DFT results

1. rhombohedral AlCu (11-20) surface (No. 166), 5.5 Å thick film: DFT (LDA) work function 4.22 eV
2. trigonal GeSiCSn (11-20) surface (No. 156), 5.6 Å thick film: PBE+D3(BJ) work function 4.79 eV
3. Ti4VN5 (Immm), (001) surface, 22.2 Å film: DFT-r2SCAN work function 3.04 eV
4. hexagonal Co$_{3}$Ga (0001) surface (No. 194), 4.0 Å thick film: WC work function 4.71 eV
5. TiWAl4 (Amm2), (010) surface, 7.6 Å film: DFT-PBEsol work function 4.40 eV
6. tetragonal YCuAs$_{2}$ (100) surface (No. 129), 3.9 Å thick film: DFT-PBE work function 4.23 eV
7. monoclinic VMnSi$_{4}$ (100) surface (No. 12), 7.5 Å thick film: DFT-PBEsol (remark: doubtful) work function 4.78 eV
8. rhombohedral Ti$_{2}$CN (10-10) surface (No. 166), 5.2 Å thick film: DFT-PBEsol work function 3.99 eV
9. cubic S (11-20) surface (No. 221), 12.5 Å thick film: DFT-PBEsol work function 5.18 eV; vs measured: S (Fddd): work function = 5.4 eV
10. V2HfTa2C5 (Imm2), (010) surface, 4.4 Å film: DFT-PBEsol work function 3.62 eV
11. tetragonal CuCrTe$_{2}$ (No. 115), free-standing 2D crystal, 3 layers thick: rev-vdW-DF2 work function 4.74 eV
12. marcasite FeTe$_{2}$ (001) surface, 5.8 Å thick film: DFT-PBEsol (remark: doubtful) work function 4.70 eV
13. tetragonal TiRhCoAl (110) surface (No. 99), 4.2 Å thick film: DFT-PBE work function 4.55 eV
14. monoclinic Sn$_{2}$GeSi (010) surface (No. 8), 8.2 Å thick film: revPBE work function 4.07 eV
15. B20 RuGe (P213), (001) surface, 4.8 Å film: DFT-PBEsol work function 4.80 eV
16. cubic ZrPtSi (110) surface (No. 216), 6.4 Å thick film: DFT (LDA) work function 4.17 eV
17. orthorhombic PdSn$_{4}$ (001) surface (No. 68), 12.8 Å thick film: DFT-r2SCAN work function 4.38 eV
18. trigonal Te (P3221), (0001) surface, 21.8 Å film: HSE03 work function 4.66 eV; vs measured: Te (A8, P3121): work function = 4.76 eV (photoelectric)
19. half-Heusler ScNiSb (F-43m), (110) surface, 6.4 Å film: DFT-r2SCAN work function 3.95 eV
20. monoclinic CoNiSe$_{4}$ (110) surface (No. 10), 8.7 Å thick film: DFT-PBEsol work function 4.87 eV
21. D022-TiGa3 (I4/mmm), (100) surface, 5.7 Å film: SCAN work function 4.42 eV
22. Sn4As3 (R-3m), (10-11) surface, 3.6 Å film: DFT-PBE work function 4.39 eV
23. Zr$_{2}$PdZn, thin film exposing the (110) face, ~10 Å thick, outermost Pd replaced by Co: DFT-PBE work function 3.67 eV
24. cubic VN (110) surface (No. 216), 13.8 Å thick film: DFT-PBEsol work function 4.53 eV; vs measured: VN (Fm-3m): work function = 3.56 eV